Simulation summary

Cu1 S2 Y1 in P2$_{1}$/c, no. 14, Ba-on-Y substitution, substituted fraction x = 1/8 by DFT-r2SCAN -> calculated largest energy gap near the Fermi level 1.607 eV, calculated E$_{LUMO}$ − E$_{HOMO}$ 0.000 eV
Ba3 O9 Sc2 W1 in P$\bar{3}$m1, no. 164, neutral vacant Sc site, simulation box of 30 atoms by DFT-r2SCAN -> calculated largest energy gap near the Fermi level 1.672 eV, calculated E$_{LUMO}$ − E$_{HOMO}$ 0.000 eV
Au1 Cr4 In1 S8 in F$\bar{4}$3m, no. 216 by r²SCAN-L -> calculated largest energy gap near the Fermi level 0.290 eV, calculated E$_{LUMO}$ − E$_{HOMO}$ 0.290 eV
Cd1 Hg1 Se8 Zn6 in P$\bar{4}$2m, no. 111 by r²SCAN+D3(BJ) -> calculated largest energy gap near the Fermi level 1.385 eV, calculated E$_{LUMO}$ − E$_{HOMO}$ 1.385 eV